Simulation summary

trigonal CaAl2Si2(11-20) surface in P-3m1, trigonal, 6.2-Å-thick slab / DFT-PBE / E_vac − EF 3.91 eV
MoSeTe, two-dimensional (2D) nanosheet / DFT-PBEsol / calculated E_LUMO − E_HOMO 0.095 eV
monoclinic Ca2WN2(010) surface in C2/m, monoclinic, 7.8-Å-thick slab / DFT-PBE / DOS near EF (about ±0.2 eV) 0.444 states/eV per atom
orthorhombic InAlN2 in Pmc21, orthorhombic, In_Al (q = 0), supercell size: 32 atoms / DFT-PBE / average outward breathing displacement of the defect's nearest neighbours 0.221 Å / greatest distance moved by any host atom 0.232 Å
orthorhombic WMoGe2Si2 in Cmmm, orthorhombic, Sb_Ge, 1 out of 12 / DFT-r2SCAN / DOS near EF (about ±0.4 eV) 0.160 states/eV per atom
tetragonal Ag3Cl2F in I4/mmm, tetragonal / DFT-PBE / cell volume per atom 20.2 A^3/atom
monoclinic WCoMo2 in C2/m, monoclinic / DFT-PBEsol / E_form 0.17 eV per atom
cubic LiPt in Pm-3m, cubic, V_Li (q = 0), supercell size: 32 atoms / DFT-PBE / DOS near EF (about ±0.4 eV) 0.437 states/eV per atom
rhombohedral Ba2N in R-3m, rhombohedral / PET-OMat-S (machine-learned potential) / E_form -0.44 eV per atom
hcp Cd(10-10) surface in P63/mmc, hexagonal, 5.1-Å-thick slab / PBE+D3 / E_vac − EF 3.86 eV; vs experiment: Cd (P63/mmc): work function = 4.1 eV (value at 0 K)
1T-HfSe2 in P-3m1, trigonal, two-dimensional (2D) nanosheet, 2-layer stack / PBE+D3(BJ) / ⟨dNN⟩ 2.669 Å / geometric thickness (center to center of the outermost atoms) 9.266 Å / mean interlayer spacing ⟨d⟩ 6.101 Å
tetragonal MgZnSe2 in P-4m2, tetragonal / PW91 / calculated band gap 1.70 eV
A-type Y2O3(11-20) surface, 9.2-Å-thick slab / r²SCAN+D3(BJ)-ATM / EA 1.18 eV; vs experiment: Y2O3 (Ia-3): electron affinity = 1.84 eV
WMoTe4 in P-6m2, neutral Mo-on-Te antisite (next to 3 W), 24-atom cell, from the pure elements / rev-vdW-DF2 / energy of formation 3.91 eV
PbSnSe2 in P4/nmm, (100) surface, 4.3 Å film / DFT-r2SCAN / valence band maximum below the vacuum level 4.92 eV
Nb2CN in P4/mmm / WC (remark: doubtful) / DOS near EF (about ±0.4 eV) 0.444 states/eV per atom